Simulation summary

| Formula | Space group | Case | Theory | Remark | Surface energy [J/m^2] |
|---|---|---|---|---|---|
| In3Se | R-3m | (11-20) surface, 9.8 Å film | vdW-DF3-opt1 | doubtful: it includes the strain energy of another functional's geometry | 0.48 |
| AgInBi | F-43m | (110) surface, 4.8 Å film | HSE03 | doubtful: it includes the strain energy of another functional's geometry | 0.40 |
| orthorhombic Ba-Pt compound Ba$_2$Pt$_3$ (110) | Cmce, No. 64 | film thickness 4.9 Å | r2SCAN+D3(BJ) | - | 1.14 |
| orthorhombic Ti-Ta-Mo compound TiTaMo$_4$ (010) | Cmmm, No. 65 | film thickness 4.8 Å | PET-OMat-S (machine-learned potential) | - | 3.42 |